compound & symmetry & theory & remark & ΔE$_{mix}$ vs. P$\bar{6}$m2 Cs$_2$Mg$_2$Br$_3$I$_3$ and P$\bar{6}$m2 Rb$_2$Mg$_2$Br$_3$I$_3$ [meV/atom] \\
\hline
CsRbMg2Br3I3 & P-6m2 & PET-OMat-S (machine-learned potential) & doubtful: the cell and its end members may not have kept one structure & 1.034 \\